At the r²SCAN+rVV10//rev-vdW-DF2 level, cyclo[C(C)CHCHCHCH]* + O* → cyclo[C(C)CCHCHCH]* + OH* on Ir(111) (remark: the same calculation in rev-vdW-DF2 missed its lab check) shows an activation energy relative to the separately adsorbed reactants of 1.87 eV.
According to optB88-vdW//rev-vdW-DF2, the reaction Ru(cod)* + O* → Ru(cyclo[CCH2CH2CHCHCH2CH2CH])* + OH* on Ru(0001) (cod: 1,5-cyclooctadiene) (remark: the same calculation in rev-vdW-DF2 missed its lab check) has an activation energy relative to the separately adsorbed reactants of 1.24 eV.
At the RPBE//rev-vdW-DF2 level, the conversion of adsorbed Si₂H₆ and adsorbed iodine into adsorbed SiH₃SiH₂ and adsorbed HI on Cu(111) (remark: an adsorbate has partly split; close to its periodic image, so may depend on the cell's size; only an estimate, as no saddle converged) shows an activation energy relative to the separately adsorbed reactants of 1.53 eV.
According to r²SCAN+rVV10//rev-vdW-DF2, Ru(CH₃CH(CH₂)CH₃)Cl(CO)₃* + H* → RuCl(CO)₃* + CH₃CH(CH₃)CH₃* on the Al-terminated RuAl(100) surface (remark: the same calculation in rev-vdW-DF2 missed its lab check) has an activation energy relative to the separately adsorbed reactants of 1.64 eV.
According to RPBE//rev-vdW-DF2, the conversion of adsorbed CH₃CHC(O)CHCHC and adsorbed oxygen into adsorbed CH₂CHC(O)CHCHC and adsorbed OH on Rh(211) has an activation energy relative to the separately adsorbed reactants of 1.50 eV.
According to optB88-vdW//rev-vdW-DF2, TaF₅* + H* → TaF₄* + HF* on Al-terminated Al₃Ta(110) (remark: the same calculation in rev-vdW-DF2 missed its lab check; the saddle has no imaginary mode on a rigid slab) has an activation energy relative to the separately adsorbed reactants of 1.71 eV.
According to optB88-vdW//rev-vdW-DF2, the step MoO₂Cl₂* + H* → MoO₂Cl* + HCl* on Mo(110) with a preadsorbed H coverage of 5.3 nm⁻² (slab area 1.12 × 10⁻¹⁴ cm² per cell) (remark: the same calculation in rev-vdW-DF2 missed its lab check on clean surfaces' barriers; it may split as it lands; only an estimate, as no saddle converged) has an activation energy relative to the separately adsorbed reactants of 2.96 eV.
At the optB88-vdW//rev-vdW-DF2 level, the conversion of adsorbed N₂H₄ and adsorbed fluorine into adsorbed NH₂NH and adsorbed HF on W(110) (remark: the same calculation in rev-vdW-DF2 missed its lab check; a lower minimum lies just before the saddle) shows an activation energy relative to the separately adsorbed reactants of 0.82 eV.